Simulation summary

crystal	symmetry	method	remark	result
V₅Ga₂C₃	R-3m	r²SCAN	-	interband imaginary permittivity ε″ at 0.5 eV 53; interband imaginary permittivity ε″ at 0.75 eV 29; interband imaginary permittivity ε″ at 1 eV 26; interband imaginary permittivity ε″ at 1.25 eV 25; interband imaginary permittivity ε″ at 1.5 eV 25; interband imaginary permittivity ε″ at 2 eV 18
Bi₂MgTe₄	R-3m	r2SCAN+rVV10	-	VB1–VB2 splitting 0.43 eV
Nb3Mo2	I4/mmm	r²SCAN	-	real part of the relative permittivity at 633 nm -3.3; Im(ε) at 633 nm 28
Nb₄C₃	R3m	r²SCAN	-	crystallographic density Dx 7.73 g/cm3
C8H12NNaO10	P-1	HSE	-	calculated minimum direct band gap 3.84 eV; calculated E_gap with SO coupling 3.75 eV
BaHf4S8	R-3m	r2SCAN+rVV10	-	K0 45 GPa
EuZn2P2	P-3m1	r²SCAN	-	plasma frequency 1.20 eV; rms band velocity at the Fermi level 2.97 ×10⁵ m/s; ρλ 116 ×10⁻¹⁶ Ω m²; minimum plasma energy ħω_p 0.55 eV; largest intraband plasma frequency 1.41 eV; resistivity–mean free path product along the best axis 87.0 ×10⁻¹⁶ Ω m²
La₂CoRu	P2₁/m	r²SCAN	-	maximum sphere-projected spin moment 1.67 μ_B
ZrTi3Ru2	P4/mmm	r²SCAN	-	average Bader volume per Zr atom 21.0 Å³; average Bader volume per Ti atom 11.3 Å³; average Bader volume per Ru atom 21.0 Å³
La₇Bi₂SbN₂	I4/mmm	r2SCAN+rVV10	-	number of 2p electrons per nitrogen atom in filled states 3.8; EF-referenced center of mass of the occupied N 2p partial DOS -3.42 eV
MgCoGaO4	P4122	HSE	-	calculated minimum direct band gap 4.13 eV; calculated E_gap with SO coupling 4.08 eV
Ba₂IrIn₆	P-3m1	r²SCAN	-	position of the reflectivity dip 480 nm; reflectance R(λ_dip) 50 %
Li₃Au₄Al	I4/mmm	r²SCAN	-	C_abs/V of a small sphere in water (400–700 nm) 13 μm²/μm³; C_abs/V of a small sphere in water (700–1350 nm) 2.7 μm²/μm³
La₄SbTe₃	Cmmm	r2SCAN+rVV10	-	number of 5d electrons per lanthanum atom in filled states 2.1; number of 4f electrons per lanthanum atom in filled states 0.2; EF-referenced center of mass of the occupied La 4f partial DOS -2.01 eV; number of 5s electrons per antimony atom in filled states 1.5; EF-referenced center of mass of the occupied Sb 5s partial DOS -9.41 eV; number of 5p electrons per antimony atom in filled states 3.7
Ti₂AuZn	P4/mmm	r²SCAN	metallic, and in good metals electrons carry most of the heat	B/G ratio 2.27; longitudinal wave speed cL 4.81 km s⁻¹; S-wave velocity VS 2.53 km s⁻¹; mean acoustic wave velocity 2.83 km s⁻¹; TD 334 K; minimal lattice thermal conductivity (k_min) 0.86 W m⁻¹ K⁻¹
BaAuInSn₂	Imm2	r²SCAN	-	DOS at EF 0.32 per eV per atom